DFT results

- rutile tin(IV) oxide, Ge substitutional on O, 25% Ge substitution: LDA R at 589 nm 35.23 %, imaginary refractive index (589 nm) 1.716, refractive index at 193 nm 1.677, imaginary refractive index (193 nm) 1.204
- Ba4IrS6 (barium iridium sulfide) (space group R-3c, rhombohedral): r²SCAN R at 589 nm 21.07 %, refractive index at 589 nm 2.692, imaginary refractive index (589 nm) 0.107, refractive index at 193 nm 2.062, imaginary refractive index (193 nm) 1.560